Calculations on thermal atomic layer deposition of NbSi$_2$ from NbI$_5$ followed by SiH$_3$CH$_3$ on the Si-terminated NbSi$_2$(10-12) surface (doses: 10 Pa for 2 s then 100 Pa for 10 s, with 5 s purges) with a mean-field microkinetic model on rev-vdW-DF2 (worse than guessing on published processes) (remark: this model missed its lab check; some by-products' volatility is assumed; saturation is unsure, as dense layers rebuild the surface; etching; that may be false, as this functional puts deposition too far uphill; the amount may depend on the film's assumed reach) yield a net number of Nb atoms deposited per unit area per cycle at 200 °C of -5.0 atoms/nm², a net number of Si atoms deposited per unit area per cycle at 200 °C of -10 atoms/nm², a net number of Nb atoms deposited per unit area per cycle at 300 °C of -5.0 atoms/nm² and a net number of Si atoms deposited per unit area per cycle at 300 °C of -10 atoms/nm².